First-principles data

actinium oxyiodide [P4/nmm] was studied in r2SCAN+rVV10, where its bulk modulus K equals 31 GPa. Tl3Pd13 [Pmm2] was studied in DFT (r2SCAN), where its bulk modulus K equals 154 GPa. Within DFT (r2SCAN), Al2GaSb3 [I-4m2] is found to have a bulk modulus K of 55 GPa. Within DFT (PBEsol), RuScLaBaSiO3 [P4/nmm] is found to have a bulk modulus K of 124 GPa. ruthenium monosilicide [Pnma] was studied in DFT (r2SCAN), where its bulk modulus K equals 238 GPa. Rb6Sn2O3Br4 [P-3m1] was studied in r2SCAN+rVV10, where its bulk modulus K equals 24 GPa. Within DFT (r2SCAN), OsNbSi2 [Pbam] is found to have a bulk modulus K of 235 GPa. SrTh5Sb3 [Pm] was studied in r2SCAN+rVV10, where its bulk modulus K equals 68 GPa.